Computed values

| crystal | space group | case | functional | result |
|---|---|---|---|---|
| ordered Si0.5Ge0.375Sn0.125 | #6 | +2% (001) biaxial strain, out-of-plane dimension fixed | GFN1-xTB (tight binding) | strain energy per atom 10.01 meV/atom; mean biaxial stress (tension positive) 3.162 GPa |
| ordered Mg0.5Zn0.5WO4 | #3 | biaxially strained by +2% in the (001) plane | DFT-r2SCAN | m_h* (harmonic average over directions) 2.512 m_e |
| Sc4In3N7 | C2/m | -2% uniaxial strain along [010] | DFT-PBE | lowest optical-branch frequency at the BZ center (negative for an imaginary mode) 122.2 cm^-1; one-third of the trace of the high-frequency dielectric tensor 9.594; long-wavelength refractive index n_∞ averaged over polarisation directions 3.097 |
| ordered MgS0.5Se0.25Te0.25 | #74 | Imma ordered phase, 46% dissimilar pairs | PET-OMat-S (machine-learned potential) | average volume per atom 20.8 Å³/atom |